We ran r2SCAN+rVV10 on tricarbonyl(trimethylenemethane)ruthenium adsorbed on a full inhibitor layer of (dimethylamino)trimethylsilane (bound by SiMe3(NMe2) + H* → SiC3H9* + C2H7N; 2.5 per nm²) on (101)-oriented α-cristobalite SiO$_{2}$ with single ≡Si–OH groups at a surface concentration of 4.9 nm⁻² (1.63 nm² cell) (remark: not checked against measurements) and found that its energy of molecular adsorption, with negative values meaning bound is -0.47 eV.